When a (110)-oriented surface of tetragonal beryllium dihydride (I4̄2d) (13.9 Å film) is calculated with r2SCAN meta-GGA, the conduction band minimum below the vacuum level is 3.33 eV.